Simulation summary

According to r2SCAN, the O-doped (10-13)[1-210] symmetric tilt grain boundary in hcp Ru (with 1.5 solute atoms per square nanometre) (remark: this method missed its lab check) has a most negative segregation energy among the sites, from the most stable site in bulk Ru (negative = attractive) of -1.08 eV.

At the optB88-vdW//r²SCAN+rVV10 level, the reaction Ru(tmm)(CO)3 → Ru(tmm)(CO)2* + CO (Ru(tmm)(CO)3 = tricarbonyl(trimethylenemethane)ruthenium) on (101) face of α-cristobalite (SiO2) bearing 4.9 chlorine atoms per square nanometer (supercell area of 1.63 nm²) (remark: r2SCAN+rVV10 missed its lab check on barriers) shows an activation energy E_a referenced to the adsorbed state of 1.74 eV and a TS energy relative to separated reactants of 1.14 eV.